{"compound": "reaction Ru(cymene)(chd)* → Ru(cymene)* + chd* on Ru(0001) precovered with 5.7 NH per nm²", "system": "1.59 nm² cell, chd: 1,3-cyclohexadiene, cymene: p-cymene", "method": "rev-vdW-DF2", "remark": "this method missed its lab check on clean surfaces' barriers; the barrier may be too high, as the path starts above the reactants' lowest state; the clean surface's value is doubtful; it binds differently on the clean surface", "difference in gas-referenced transition-state energy between the covered and clean surfaces (covered − clean) [eV]": 2.01}
{"compound": "CO2 dissociation to CO + O on Mo(321) with 9.0 preadsorbed CO per nm²", "system": "1.11 nm² cell", "method": "r2SCAN+rVV10//rev-vdW-DF2", "remark": "the same calculation in rev-vdW-DF2 missed its lab check on clean surfaces' barriers; the layer has a lower arrangement that the search missed; the barrier may be far too high, as the path may not begin at the reactant's lowest pose; the layer rearranges into a higher form than its reference, and a lower one may exist; the search may have missed a lower arrangement of the layer", "difference in gas-referenced transition-state energy between the covered and clean surfaces (covered − clean) [eV]": 1.39}